Calculated properties

Ga6InAlSb6As2 in No. 44 / PBEsol (remark: doubtful: it includes the strain energy of another functional's geometry) / energy of mixing ΔE_mix (reference states: InGa3Sb3As and AlGa3Sb3As, both in space group Amm2) 0.925 meV/atom